{"formula": "CdMgTe2", "sg": "P3m1", "case": "V_Mg[0] center, 36-atom cell", "xc": "PBE+D3(BJ)", "theoretical largest energy gap near the Fermi level [eV]": 1.336, "theoretical HOMO-LUMO energy gap ΔEHL [eV]": 0.000}
{"formula": "NaLiAl2O4", "sg": "C2/m", "case": "(010) surface plane, 5.7 Å film", "xc": "PBE", "remark": "doubtful: it includes the strain energy of another functional's geometry", "surface energy per unit area [J m-2]": 1.4}
{"formula": "Hf5C2N3", "sg": "I4/mmm", "case": "(110) surface plane, 4.5 Å film", "xc": "PET-MAD-S 1.6 (machine-learned potential)", "surface energy per unit area [J m-2]": 1.8}
{"formula": "ilmenite-type MgGeO3", "sg": "R-3", "case": "(0001) surface, 9.3 Å film", "xc": "LDA", "remark": "doubtful: it includes the strain energy of another functional's geometry", "surface energy per unit area [J m-2]": 1.3}
{"formula": "stranskiite (CuZn2As2O8)", "case": "(001) surface plane, 6.3 Å film", "xc": "PBE+D3(BJ)", "net spin moment [Bohr magnetons per atom]": 0.1}
{"formula": "GaAl2N3", "sg": "Cm", "xc": "PBE", "lattice parameter a [Å]": 11.58, "lattice parameter b [Å]": 3.159, "lattice constant c [Å]": 7.477, "D_calc [g cm⁻³]": 4.165, "mean nearest-neighbour distance [Å]": 1.912, "conventional unit-cell parameter β [deg]": 104.9}
{"formula": "SrCaPb2O6", "sg": "I-42m", "xc": "vdW-DF-cx", "V/N [Å³ per atom]": 15}
{"formula": "MgAu2SiS4", "sg": "Pmn21", "case": "isolated sheet, 2 layers", "xc": "HSE06@PBE", "remark": "doubtful: the step to a band edge, which was taken from another method's bands, may not hold here", "theoretical band gap Eg [eV]": 2.7}
{"formula": "InGaAsSb", "sg": "R3m", "xc": "PET-MAD-S 1.6+D3(BJ) (machine-learned potential)", "enthalpy of formation [eV per atom]": -0.3}
{"formula": "TiWO5", "sg": "Pmn21", "xc": "MACE-MPA-0 (machine-learned potential)", "V/N [Å³ per atom]": 14}
{"formula": "Ga3Al2P5", "sg": "R3m", "case": "(11-20) surface plane, 7.8 Å film", "xc": "HSE06+D3(BJ)", "theoretical direct band gap [eV]": 2.382}
{"formula": "TiRu2Cu", "sg": "P4/mmm", "case": "(110) surface plane, 6.5 Å film", "xc": "PBE", "density of states within about 0.2 eV of the Fermi energy [states/eV per atom]": 1.130}
{"formula": "Mg2SiGeN4", "sg": "Pc", "xc": "PBEsol", "average distance from Ge to its 4 nearest neighbors [Å]": 1.864, "average distance from Si to its 4 nearest neighbors [Å]": 1.756}
{"formula": "CaCuP", "sg": "P63/mmc", "case": "(11-20) surface, 4.0 Å film", "xc": "r2SCAN", "remark": "doubtful: it includes the strain energy of another functional's geometry", "surface energy per unit area [J m-2]": 1.1}
{"formula": "WMoSSe3", "sg": "P3m1", "case": "Bi_S center, 1 in 4", "xc": "PBE+D3(BJ)", "lattice parameter a [Å]": 3.264, "lattice constant c [Å]": 12.88, "average of the 3 shortest interatomic distances from the doping site [Å]": 2.842, "change in cell volume per atom [%]": 3.436}
{"formula": "AgCuS", "sg": "Cmcm", "case": "(010) surface plane, 13.7 Å film", "xc": "LAK", "valence band maximum below the vacuum level [eV]": 4.9}